According to r2SCAN+rVV10, monoclinic Cl$_4$IRb (space group C2/c, monoclinic) has a heavier-carrier mean m* of 3.45 m_0 and a ratio of the larger to the smaller of the average electron and hole effective masses of 1.34.
According to r2SCAN+rVV10, Y-CsI$_3$Sn has a heavier-carrier mean m* of 1.07 m_0.
At the r2SCAN+rVV10 level, Rb2HfI6 (space group P21/c) shows a heavier-carrier mean m* of 1.80 m_0 and a ratio of the larger to the smaller of the average electron and hole effective masses of 1.07.
At the r2SCAN+rVV10 level, ZnBe2I4Br2 (space group Ibam) shows a heavier-carrier mean m* of 1.66 m_0 and a ratio of the larger to the smaller of the average electron and hole effective masses of 1.19.